r²SCAN+rVV10 gives AlN(10-10), with one NH2 on each top Al and one H on each top N, after replacing 2.2 NH2 per nm² by Cl (0.93 nm² supercell) a mean Bader charge before the modification (surface Al bonded to 1 Cl of the added atoms) of 2.51 e, a mean Bader charge after the modification (surface Al bonded to 1 Cl of the added atoms) of 2.50 e, a mean length of the intact back bonds to N before the modification (surface Al bonded to 1 Cl of the added atoms) of 1.898 Å and a mean length of the intact back bonds to N after the modification (surface Al bonded to 1 Cl of the added atoms) of 1.875 Å.

DFT-r2SCAN gives La on W's site in W (Im-3m) a relaxation volume (216-site supercell) of 7.7 Å³, a distance from the defect atom to the nearest W atom of 2.79 Å and a Bader charge of the La defect atom of 0.41 e.

DFT-r2SCAN predicts that the C_Si defect in low quartz (SiO2) (net magnetization 1 μB (q = +1), 0 μB (q = 0)) (remark: this method missed its lab check) has a transition level above valence band (+1/0) of 0.08 eV and a transition level below conduction band (+1/0) of 6.53 eV.

r²SCAN on r²SCAN+rVV10 geometries gives a C atom (bonded to H, O and 2 C) of intact adsorbed iPrOH on amorphous Al2O3 with 7.2 OH per nm² (coverage 0.90 per nm²) (remark: one small patch, and a learned potential made the glass; the surface is metastable, as it has a lower form) a Bader charge of C (ground state) of 0.44 e, a Bader charge of C (with the core hole, counting its charge) of -0.61 e and an adsorbate's gain of Bader electrons with the core hole (which overstates the charge transfer) of 0.10.